First-principles data

| compound | symmetry | system | theory | surface energy γ [J m-2] |
|---|---|---|---|---|
| YB$_{2}$C(100) | Pbam | 6.7 Å slab | r2SCAN+D3(BJ) | 2.70 |